Computed values

1. Mg4PdZn2 (R-3m): r²SCAN+SOC N(E) within ~0.2 eV of E_F 0.291 states/eV per atom